PBE0-D3(BJ)/SMD//B3LYP-D4 predicts that the formation of AlF(OH)2(H2O) and SbH3 from HF and Al(OH)2(SbH2)(H2O) in aqueous solution (undissociated species, c = 1 mol/L, pure H2O as implicit solvent only) (remark: checked against only a few measurements; the continuum hydrates HF too weakly) has a free energy of reaction ΔGr (T = 25 °C) of -127.7 kJ mol⁻¹. DLPNO-CCSD(T)/CBS//B3LYP-D4 plus ωB97M-V/SMD solvation gives the aqueous reaction H2O + Y(OH)2(OY(OH)2(H2O))(H2O) → Y(OH)3(H2O) + Y(OH)3(H2O) (undissociated species, c = 1 mol/L, pure H2O as implicit solvent only) (remark: checked against only a few measurements) a free energy of reaction ΔGr (T = 25 °C) of 42.8 kJ mol⁻¹. ωB97M-V/SMD//B3LYP-D4 gives the formation of CH3COOH and SiH(OSiH3)3 from CH3C(O)OOH and SiH(SiH3)(OSiH3)2 in aqueous solution (undissociated species, c = 1 mol/L, pure H2O as implicit solvent only) (remark: checked against only a few measurements) a free energy of reaction ΔGr (T = 25 °C) of -555.8 kJ mol⁻¹ and an electronic energy change of the reaction of -565.2 kJ mol⁻¹. r²SCAN-D4/SMD//B3LYP-D4 predicts that the formation of CH3COOH and Ge(SiH3)3(OSiH2OH) from CH3C(O)OOH and Ge(SiH3)3(SiH2OH) in aqueous solution (undissociated species, c = 1 mol/L, pure H2O as implicit solvent only) (remark: checked against only a few measurements) has a free energy of reaction ΔGr (T = 25 °C) of -416.7 kJ mol⁻¹. r²SCAN-D4/SMD//B3LYP-D4 gives the aqueous reaction Si(NH2)2(SiH3)(NHSiH3) + H3PO4 → SiH3(NH2) + Si(NH2)2(SiH3)(OP(O)(OH)2) (undissociated molecules at 1 mol/L in pure water, no explicit solvent) (remark: checked against only a few measurements) a free energy of reaction ΔGr (T = 25 °C) of -65.3 kJ mol⁻¹. DLPNO-CCSD(T)/CBS//B3LYP-D4 plus ωB97M-V/SMD solvation predicts that the formation of CH4 and Si(OH)(CH3)3 from Si(CH3)4 and H2O in aqueous solution (undissociated species, c = 1 mol/L, pure H2O as implicit solvent only) (remark: checked against only a few measurements) has a free energy of reaction ΔGr (T = 25 °C) of -98.8 kJ mol⁻¹. LC-ωPBE-D3(BJ)/SMD//B3LYP-D4 predicts that the formation of SiHF(SiH3)2 and GeH4 from HF and SiH(GeH3)(SiH3)2 in aqueous solution (undissociated species, c = 1 mol/L, pure H2O as implicit solvent only) (remark: checked against only a few measurements; the continuum hydrates HF too weakly) has a free energy of reaction ΔGr (T = 25 °C) of -66.4 kJ mol⁻¹. r²SCAN-D4/SMD//B3LYP-D4 gives the formation of Si(OH)4 and H2 from H2O and SiH(OH)3 in aqueous solution (undissociated species, c = 1 mol/L, pure H2O as implicit solvent only) (remark: checked against only a few measurements) a free energy of reaction ΔGr (T = 25 °C) of -95.5 kJ mol⁻¹. PBE0-D3(BJ)/SMD//B3LYP-D4 predicts that the formation of H2O and SiH3(OGeH3) from H2O2 and SiH3(GeH3) in aqueous solution (undissociated species, c = 1 mol/L, pure H2O as implicit solvent only) (remark: checked against only a few measurements) has a free energy of reaction ΔGr (T = 25 °C) of -405.8 kJ mol⁻¹. r²SCAN-D4/SMD//B3LYP-D4 predicts that the formation of SiH2F(GeH3) and H2 from HF and SiH3(GeH3) in aqueous solution (undissociated species, c = 1 mol/L, pure H2O as implicit solvent only) (remark: checked against only a few measurements; the continuum hydrates HF too weakly) has a free energy of reaction ΔGr (T = 25 °C) of -86.2 kJ mol⁻¹. r²SCAN-D4/SMD//B3LYP-D4 gives the formation of SiF3Cl and SiH3(OH) from HCl and SiF3(OSiH3) in aqueous solution (undissociated species, c = 1 mol/L, pure H2O as implicit solvent only) (remark: checked against only a few measurements) a free energy of reaction ΔGr (T = 25 °C) of 31.8 kJ mol⁻¹. PBE0-D3(BJ)/SMD//B3LYP-D4 gives the aqueous reaction S(O)2(OH)(OOH) + SiH2(GeH3)2 → H2SO4 + SiH2(GeH3)(OGeH3) (undissociated molecules at 1 mol/L in pure water, no explicit solvent) (remark: checked against only a few measurements) a free energy of reaction ΔGr (T = 25 °C) of -418.7 kJ mol⁻¹. LC-ωPBE-D3(BJ)/SMD//B3LYP-D4 predicts that the formation of GeF2(OH)(SiH3) and SiH4 from H2O and GeF2(SiH3)2 in aqueous solution (undissociated species, c = 1 mol/L, pure H2O as implicit solvent only) (remark: checked against only a few measurements) has a free energy of reaction ΔGr (T = 25 °C) of -32.5 kJ mol⁻¹. ωB97M-V/C-PCM//B3LYP-D4 predicts that the aqueous reaction NH3 + Hf(OH)3(OHf(OH)3) → Hf(OH)3(NH2) + Hf(OH)4 (undissociated molecules at 1 mol/L in pure water, no explicit solvent) (remark: checked against only a few measurements) has a free energy of reaction ΔGr (T = 25 °C) of 99.2 kJ mol⁻¹. DLPNO-CCSD(T)/CBS//B3LYP-D4 plus ωB97M-V/SMD solvation predicts that the reaction of B(NH2)2(NHB(OH)2) with HF in water to yield B(NH2)3 and BF(OH)2 (undissociated species, c = 1 mol/L, pure H2O as implicit solvent only) (remark: ωB97M-V favors borates' fluorination far too much, to judge by measurements; the continuum hydrates HF too weakly) has a free energy of reaction ΔGr (T = 25 °C) of -47.4 kJ mol⁻¹. LC-ωPBE-D3(BJ)/SMD//B3LYP-D4 gives the aqueous [Si(OH)3(BH3)]⁻ → [Si(OH)3(OBH3)]⁻ conversion by CH3C(O)OOH with release of CH3COOH (undissociated species, c = 1 mol/L, pure H2O as implicit solvent only) (remark: checked against only a few measurements) a free energy of reaction ΔGr (T = 25 °C) of -482.0 kJ mol⁻¹. DLPNO-CCSD(T)/CBS//B3LYP-D4 plus ωB97M-V/SMD solvation gives the formation of SiF(OH)2(SiH3) and SiH4 from HF and Si(OH)2(SiH3)2 in aqueous solution (undissociated species, c = 1 mol/L, pure H2O as implicit solvent only) (remark: checked against only a few measurements; the continuum hydrates HF too weakly) a free energy of reaction ΔGr (T = 25 °C) of -158.3 kJ mol⁻¹. DLPNO-CCSD(T)/CBS//B3LYP-D4 plus ωB97M-V/SMD solvation gives the aqueous reaction H9FN6Si4 (SMILES F[Si]12N[SiH]3N[SiH](N[SiH](N3)N1)N2) + H2O → H11FN6OSi4 (SMILES N[SiH]1N[SiH]2N[SiH](N1)N[Si](O)(F)N2) (undissociated molecules at 1 mol/L in pure water, no explicit solvent) (remark: checked against only a few measurements) a free energy of reaction ΔGr (T = 25 °C) of -89.2 kJ mol⁻¹. DLPNO-CCSD(T)/CBS//B3LYP-D4 plus ωB97M-V/SMD solvation gives the aqueous reaction H2O2 + Ti(NH2)3(NHTi(NH2)3) → Ti(NH2)4 + Ti(NH2)3(OOH) (undissociated molecules at 1 mol/L in pure water, no explicit solvent) (remark: checked against only a few measurements) a free energy of reaction ΔGr (T = 25 °C) of -17.1 kJ mol⁻¹. LC-ωPBE-D3(BJ)/SMD//B3LYP-D4 gives the aqueous reaction H2O + H6O9Si3 (SMILES O[Si]1(O)O[Si](O)(O)O[Si](O)(O)O1) → Si(OH)3(OSi(OH)2(OSi(OH)3)) (undissociated species, c = 1 mol/L, pure H2O as implicit solvent only) (remark: checked against only a few measurements) a free energy of reaction ΔGr (T = 25 °C) of 23.6 kJ mol⁻¹. ωB97M-V/SMD//B3LYP-D4 predicts that the aqueous reaction H3PO4 + Si(OH)2(NHSiH3)(OP(O)(OH)2) → SiH3(NH2) + Si(OH)2(OP(O)(OH)2)2 (undissociated species, c = 1 mol/L, pure H2O as implicit solvent only) (remark: checked against only a few measurements) has a free energy of reaction ΔGr (T = 25 °C) of -43.0 kJ mol⁻¹ and an electronic energy change of the reaction of -47.9 kJ mol⁻¹. r²SCAN-D4/SMD//B3LYP-D4 gives the aqueous reaction H2O2 + [Si(OH)3(OAl(OH)3)]⁻ → [Al(OH)3(OOH)]⁻ + Si(OH)4 (undissociated molecules at 1 mol/L in pure water, no explicit solvent) (remark: checked against only a few measurements) a free energy of reaction ΔGr (T = 25 °C) of 28.8 kJ mol⁻¹. PBE0-D3(BJ)/SMD//B3LYP-D4 gives the formation of HBr and SiHBr(SiH3)2 from Br2 and SiH2(SiH3)2 in aqueous solution (undissociated species, c = 1 mol/L, pure H2O as implicit solvent only) (remark: checked against only a few measurements) a free energy of reaction ΔGr (T = 25 °C) of -188.4 kJ mol⁻¹. ωB97M-V/SMD//B3LYP-D4 predicts that the aqueous reaction HF + Si(OH)(AsH2)(SiH3)2 → SiF(OH)(AsH2)(SiH3) + SiH4 (undissociated molecules at 1 mol/L in pure water, no explicit solvent) (remark: checked against only a few measurements; the continuum hydrates HF too weakly) has a free energy of reaction ΔGr (T = 25 °C) of -140.8 kJ mol⁻¹ and an electronic energy change of the reaction of -134.0 kJ mol⁻¹. ωB97M-V/C-PCM//B3LYP-D4 predicts that the aqueous reaction HF + Si(OH)3(OSiF(OH)2) → SiF2(OH)2 + Si(OH)4 (undissociated molecules at 1 mol/L in pure water, no explicit solvent) (remark: checked against only a few measurements) has a free energy of reaction ΔGr (T = 25 °C) of -23.3 kJ mol⁻¹. DLPNO-CCSD(T)/CBS//B3LYP-D4 plus ωB97M-V/SMD solvation predicts that the formation of H2O and SiH2(OH)(OSiH2OH) from H2O2 and SiH2(OH)(SiH2OH) in aqueous solution (undissociated species, c = 1 mol/L, pure H2O as implicit solvent only) (remark: checked against only a few measurements) has a free energy of reaction ΔGr (T = 25 °C) of -580.9 kJ mol⁻¹. LC-ωPBE-D3(BJ)/SMD//B3LYP-D4 predicts that the formation of P(O)(OH)2(OGeH2OH) and SH(GeH3) from H3PO4 and S(GeH3)(GeH2OH) in aqueous solution (undissociated species, c = 1 mol/L, pure H2O as implicit solvent only) (remark: checked against only a few measurements) has a free energy of reaction ΔGr (T = 25 °C) of 2.7 kJ mol⁻¹. PBE0-D3(BJ)/SMD//B3LYP-D4 gives the reaction of Si(OH)3(OHf(OH)3) with HF in water to yield SiF(OH)3 and Hf(OH)4 (undissociated species, c = 1 mol/L, pure H2O as implicit solvent only) (remark: checked against only a few measurements; the continuum hydrates HF too weakly) a free energy of reaction ΔGr (T = 25 °C) of -17.5 kJ mol⁻¹. r²SCAN-D4/SMD//B3LYP-D4 gives the aqueous reaction NH3 + Ge(OH)2(SiH3)2 → Ge(OH)2(NH2)(SiH3) + SiH4 (undissociated molecules at 1 mol/L in pure water, no explicit solvent) (remark: checked against only a few measurements) a free energy of reaction ΔGr (T = 25 °C) of -9.4 kJ mol⁻¹. LC-ωPBE-D3(BJ)/SMD//B3LYP-D4 predicts that the aqueous reaction H2O2 + [In(OH)3(NH2)]⁻ → NH3 + [In(OH)3(OOH)]⁻ (undissociated molecules at 1 mol/L in pure water, no explicit solvent) (remark: checked against only a few measurements) has a free energy of reaction ΔGr (T = 25 °C) of -44.4 kJ mol⁻¹. r²SCAN-D4/SMD//B3LYP-D4 predicts that the aqueous reaction Si(CH3)2(OCH3)(CH2OC(O)(C(CH3)(=CH2))) + H2O → Si(OH)(CH3)2(CH2OC(O)(C(CH3)(=CH2))) + CH3OH (undissociated species, c = 1 mol/L, pure H2O as implicit solvent only) (remark: checked against only a few measurements) has a free energy of reaction ΔGr (T = 25 °C) of -11.6 kJ mol⁻¹. DLPNO-CCSD(T)/CBS//B3LYP-D4 plus ωB97M-V/SMD solvation gives the aqueous reaction H2O + Al(OH)2(OAl(OH)2(H2O))(H2O) → Al(OH)3(H2O) + Al(OH)3(H2O) (undissociated molecules at 1 mol/L in pure water, no explicit solvent) (remark: checked against only a few measurements) a free energy of reaction ΔGr (T = 25 °C) of 34.5 kJ mol⁻¹.